First-principles data

Calculations on Pt3TeSe5 in #8 with r2SCAN+D3(BJ) yield a density of 9.492 g/cm3, an average nearest-neighbour interatomic distance of 2.530 Å, an a of 12.26 Å, a lattice parameter b of 3.790 Å, a unit-cell edge length c of 8.396 Å and a conventional unit-cell parameter β of 96.45 degrees. Calculations on intermetallic Zr3Nb3Pt2 in #155 with DFT (r2SCAN) yield a density of 10.52 g/cm3, an average nearest-neighbour interatomic distance of 2.725 Å, an a of 7.490 Å, a unit-cell edge length c of 9.188 Å, an average bond length from Nb to its 14 closest atoms of 3.076 Å and an average bond length from Zr to its 14 closest atoms of 3.082 Å. Calculations on ordered Y4CSe0.5S1.5 in #12 with DFT (r2SCAN) yield a density of 4.648 g/cm3, an average nearest-neighbour interatomic distance of 2.578 Å, an a of 13.35 Å, a lattice parameter b of 7.615 Å, a unit-cell edge length c of 7.804 Å and a conventional unit-cell parameter β of 124.9 degrees. Calculations on In4Al2P3Sb3 in #146 with DFT (r2SCAN) yield a density of 4.768 g/cm3, an average nearest-neighbour interatomic distance of 2.577 Å, an a of 7.400 Å, a unit-cell edge length c of 21.41 Å and an average bond length from Sb to its 4 closest atoms of 2.733 Å. With DFT (r2SCAN), we obtain for intermetallic Ta3Mo13 in #221 a density of 11.62 g/cm3, an average nearest-neighbour interatomic distance of 2.740 Å, an a of 6.347 Å and an average bond length from Ta to its 8 closest atoms of 2.754 Å. With DFT (PBEsol), we obtain for manganese chromium cobalt germanide (Mn2CrCo6Ge3) in #12 a density of 8.848 g/cm3, an average nearest-neighbour interatomic distance of 2.458 Å, an a of 8.155 Å, a lattice parameter b of 5.537 Å, a unit-cell edge length c of 6.293 Å and a conventional unit-cell parameter β of 104.4 degrees. Calculations on SrW6S8 in R-3 with DFT (r2SCAN) yield a density of 8.296 g/cm3, an average nearest-neighbour interatomic distance of 2.456 Å and an average bond length from W to its 9 closest atoms of 2.579 Å. With hybrid DFT (HSE06), we obtain for Cs2CuAs in Cmcm a density of 4.728 g/cm3, an average nearest-neighbour interatomic distance of 2.993 Å, an a of 11.27 Å, a lattice parameter b of 7.741 Å, a unit-cell edge length c of 6.510 Å and an average bond length from Cu to its 2 closest atoms of 2.347 Å. Calculations on intermetallic Zr2Nb9 in #12 with DFT (r2SCAN) yield a density of 8.163 g/cm3, an average nearest-neighbour interatomic distance of 2.730 Å, an a of 13.33 Å, a lattice parameter b of 4.820 Å, a unit-cell edge length c of 7.227 Å and a conventional unit-cell parameter β of 116.8 degrees. Calculations on TlInCdGeSe4 in #23 with hybrid DFT (HSE06) yield a density of 6.098 g/cm3, an average nearest-neighbour interatomic distance of 2.664 Å, an a of 6.760 Å, a lattice parameter b of 8.093 Å, a unit-cell edge length c of 8.164 Å and an average bond length from Tl to its 10 closest atoms of 3.465 Å. Calculations on Ta6AuSb in P-4m2 with DFT (r2SCAN) yield a density of 16.18 g/cm3, an average nearest-neighbour interatomic distance of 2.680 Å, an a of 5.246 Å, a unit-cell edge length c of 10.47 Å and an average bond length from Au to its 12 closest atoms of 2.925 Å. With DFT (r2SCAN), we obtain for Ba5CaAs6 in Amm2 a density of 4.698 g/cm3, an average nearest-neighbour interatomic distance of 2.895 Å, an a of 6.517 Å, a lattice parameter b of 14.97 Å, a unit-cell edge length c of 8.521 Å and an average bond length from Ca to its 6 closest atoms of 3.141 Å.